First-principles data

r²SCAN on r²SCAN+rVV10 geometries run on hydroxylated wurtzite ZnO(0001) with a bridging OH density of 5.6 × 10¹⁴ cm⁻², surface Zn atom (bonded to 3 O, and to C of the adsorbate; 1.0 Å below the adsorbate-free surface's top heavy atom) beside reacted AlEt3 (split into C4H10Al (on O) and C2H5 (on Zn)), coverage 0.92 per nm² (remark: the slab has an unscreened polarization field; other products may be lower) finished: Q_Bader of Zn (ground state) = 1.09 e, Zn Bader charge (core-hole state, incl. hole charge) = 1.67 e